[r²SCAN] amorphous Fe73Co15B12 (remark: a learned potential made the glass; some cells are partly ordered): density = 7.65 g/cm³